Computed values

Task: estimate the SevenNet-l3i5 (machine-learned potential) result for a neutral Sb monovacancy in Sc6WSb2 in P31m (supercell size: 27 atoms, reference: pure elements).
Answer: defect formation enthalpy ΔHf 3.1 eV

Task: estimate the HSE06 result for Ni6SnTe2 in I4mm.
Answer: electronic density of states near the Fermi level (within about 0.2 eV) 0.419 states/eV per atom

Q: What does PBEsol give for a (001) film of CrPd4 (about 8 Å thick, with Ta for the outermost Cr)?
A: The total magnetic moment per atom is 0.4 μ_B/atom.

Task: estimate the r2SCAN result for neutral antisite Ca on the Zn sublattice in CaZn2P2 in P-3m1 (supercell size: 30 atoms, reference: pure elements).
Answer: defect formation enthalpy ΔHf -0.2 eV